According to DFT-PBE, the (100) facet of Pd2Ca2Ge in Fdd2 (9.9 Å film) has an electron work function of 3.46 eV.